Computed values

r²SCAN + one-dimensional multiphonon theory with HSE06 coupling gives As on Si's site next to P on C's site in 4H-SiC (P63mc) (on the hexagonal site of C and the quasi-cubic site of Si, net spin 0 μB at charge +2 and 1 μB at charge +1, in a metastable form at charge +2) (remark: the same atoms are lower as another defect; one charge is never the lowest (negative U); the pair isn't bound at some charges; other routes probably dominate; such values missed their lab check badly, and real capture can be far faster) a direct NMP hole capture cross section, 300 K, charge state +1 of 1.7e-23 cm².